NaSbN2 (space group I-42d, tetragonal) / diffusion Monte Carlo on cohesion (with LDA's fixed nodes, against r2SCAN) / diffusion Monte Carlo correction to the cohesive energy: 0.15 eV per atom
B3N3I2 (space group C2, monoclinic) / diffusion Monte Carlo on cohesion (with LDA's fixed nodes, against r2SCAN+rVV10) / diffusion Monte Carlo correction to the cohesive energy: -0.06 eV per atom
NaBa2BrO6 (space group Fm-3m) / diffusion Monte Carlo on cohesion (with LDA's fixed nodes, against r2SCAN) / diffusion Monte Carlo correction to the cohesive energy: -0.26 eV per atom
Cs2SiP2 (space group Ibam) / diffusion Monte Carlo on cohesion (with LDA's fixed nodes, against r2SCAN) / diffusion Monte Carlo correction to the cohesive energy: 0.02 eV per atom
AlBe2LiP2Se (space group P63, hexagonal) / diffusion Monte Carlo on cohesion (with LDA's fixed nodes, against r2SCAN) / diffusion Monte Carlo correction to the cohesive energy: -0.12 eV per atom
scandium thiophosphate (ScPS4) (space group P-1, triclinic) / diffusion Monte Carlo on cohesion (with LDA's fixed nodes, against r2SCAN+rVV10) / diffusion Monte Carlo correction to the cohesive energy: -0.26 eV per atom
akimotoite (MgSiO3) (space group R-3) / diffusion Monte Carlo on cohesion (with LDA's fixed nodes, against r2SCAN) / diffusion Monte Carlo correction to the cohesive energy: -0.01 eV per atom
NaC2O2 (space group P21/c, monoclinic) / diffusion Monte Carlo on cohesion (with LDA's fixed nodes, against r2SCAN) / diffusion Monte Carlo correction to the cohesive energy: -0.09 eV per atom
K2NiF4-type calcium orthosilicate / diffusion Monte Carlo on cohesion (with LDA's fixed nodes, against r2SCAN) / diffusion Monte Carlo correction to the cohesive energy: -0.09 eV per atom
MgYPTe (space group Pnma, orthorhombic) / diffusion Monte Carlo on cohesion (with LDA's fixed nodes, against r2SCAN+rVV10) / diffusion Monte Carlo correction to the cohesive energy: -0.07 eV per atom
Ruddlesden-Popper ZrBa2O4 / diffusion Monte Carlo on cohesion (with LDA's fixed nodes, against r2SCAN) / diffusion Monte Carlo correction to the cohesive energy: 0.02 eV per atom
Mg3NF3 (space group Pm-3m) / diffusion Monte Carlo on cohesion (with LDA's fixed nodes, against r2SCAN) / diffusion Monte Carlo correction to the cohesive energy: -0.06 eV per atom
BrF3 (space group Cmc21) / diffusion Monte Carlo on cohesion (with LDA's fixed nodes, against r2SCAN+rVV10) / diffusion Monte Carlo correction to the cohesive energy: -0.23 eV per atom
CaBr2O6 (space group Fdd2, orthorhombic) / diffusion Monte Carlo on cohesion (with LDA's fixed nodes, against r2SCAN) / diffusion Monte Carlo correction to the cohesive energy: -0.17 eV per atom
B24C3O2 (space group Cm, monoclinic) / diffusion Monte Carlo on cohesion (with LDA's fixed nodes, against r2SCAN+rVV10) / diffusion Monte Carlo correction to the cohesive energy: -0.23 eV per atom
B8 baria / diffusion Monte Carlo on cohesion (with LDA's fixed nodes, against r2SCAN) / diffusion Monte Carlo correction to the cohesive energy: -0.08 eV per atom
Sb2O3 (space group Fd-3m) / diffusion Monte Carlo on cohesion (with LDA's fixed nodes, against r2SCAN+rVV10) / diffusion Monte Carlo correction to the cohesive energy: -0.14 eV per atom
ScCaCCl (space group P63mc, hexagonal) / diffusion Monte Carlo on cohesion (with LDA's fixed nodes, against r2SCAN) / diffusion Monte Carlo correction to the cohesive energy: -0.22 eV per atom
SbB2O3F3 (space group Cm, monoclinic) / diffusion Monte Carlo on cohesion (with LDA's fixed nodes, against r2SCAN+rVV10) / diffusion Monte Carlo correction to the cohesive energy: -0.13 eV per atom
MgB3N3Se (space group P-3, trigonal) / diffusion Monte Carlo on cohesion (with LDA's fixed nodes, against r2SCAN) / diffusion Monte Carlo correction to the cohesive energy: -0.07 eV per atom
arsenolite (arsenic(III) oxide) (space group Fd-3m, cubic) / diffusion Monte Carlo on cohesion (with LDA's fixed nodes, against r2SCAN) / diffusion Monte Carlo correction to the cohesive energy: -0.02 eV per atom
strontium hydride iodide (SrHI) (space group P4/nmm, tetragonal) / diffusion Monte Carlo on cohesion (with LDA's fixed nodes, against r2SCAN) / diffusion Monte Carlo correction to the cohesive energy: 0.03 eV per atom
B3AsO6 (space group R3, rhombohedral) / diffusion Monte Carlo on cohesion (with LDA's fixed nodes, against r2SCAN) / diffusion Monte Carlo correction to the cohesive energy: -0.04 eV per atom
Sc2O2Se (space group P-3m1, trigonal) / diffusion Monte Carlo on cohesion (with LDA's fixed nodes, against r2SCAN+rVV10) / diffusion Monte Carlo correction to the cohesive energy: -0.27 eV per atom
SiNF (space group Pca21) / diffusion Monte Carlo on cohesion (with LDA's fixed nodes, against r2SCAN) / diffusion Monte Carlo correction to the cohesive energy: 0.10 eV per atom
Ca2C3 (space group C2/m) / diffusion Monte Carlo on cohesion (with LDA's fixed nodes, against r2SCAN+rVV10) / diffusion Monte Carlo correction to the cohesive energy: -0.33 eV per atom
Ca3AsP (space group Ibca, orthorhombic) / diffusion Monte Carlo on cohesion (with LDA's fixed nodes, against r2SCAN) / diffusion Monte Carlo correction to the cohesive energy: -0.25 eV per atom
triberyllium diphosphide (Be3P2) (space group P42/nmc, tetragonal) / diffusion Monte Carlo on cohesion (with LDA's fixed nodes, against r2SCAN) / diffusion Monte Carlo correction to the cohesive energy: -0.30 eV per atom
magnesium monoxide (MgO) (space group Fm-3m, cubic) / diffusion Monte Carlo on cohesion (with LDA's fixed nodes, against r2SCAN) / diffusion Monte Carlo correction to the cohesive energy: -0.11 eV per atom
silicon(IV) fluoride (SiF4) (space group I-43m, cubic) / diffusion Monte Carlo on cohesion (with LDA's fixed nodes, against r2SCAN) / diffusion Monte Carlo correction to the cohesive energy: 0.06 eV per atom
paratellurite (tellurium(IV) oxide) / diffusion Monte Carlo on cohesion (with LDA's fixed nodes, against r2SCAN+rVV10) / diffusion Monte Carlo correction to the cohesive energy: -0.34 eV per atom
Mg3B2Te6 (space group R-3c) / diffusion Monte Carlo on cohesion (with LDA's fixed nodes, against r2SCAN) / diffusion Monte Carlo correction to the cohesive energy: 0.01 eV per atom